DFT results

Ag2GaSe2I (space group Cc, #9) by r2SCAN with spin-orbit coupling -> r2SCAN Rashba coefficient α_R at the CBM 0.15 eV Å, fraction of the CBM spin texture along a single axis (r2SCAN) 51 %, r2SCAN overall share of conduction-band-edge spins along a single axis 51 %, valence-band-edge valley splitting calculated with r²SCAN 0.000 meV
Ca2HgAsP (space group Cmc21, #36) by r2SCAN with spin-orbit coupling -> r2SCAN Rashba coefficient α_R at the CBM 0.17 eV Å, fraction of the CBM spin texture along a single axis (r2SCAN) 77 %, r2SCAN overall share of conduction-band-edge spins along a single axis 77 %, valence-band-edge valley splitting calculated with r²SCAN 0.000 meV
chalcopyrite copper gallium telluride by r2SCAN with spin-orbit coupling -> r2SCAN Rashba coefficient α_R at the CBM 0.00 eV Å, valence-band-edge valley splitting calculated with r²SCAN 0.000 meV